Calculated properties

1. sulfur substituted for copper at the (112)[1-10] symmetrical tilt grain boundary in theta-CuAl2, substituted for Cu where the boundary is most open, one solute atom per 0.83 nm² of grain boundary: r²SCAN (remark: not checked against measurements; the solute relaxes over 1 Å off that site) segregation energy from a substitutional site in bulk CuAl2 (negative if bound) -0.68 eV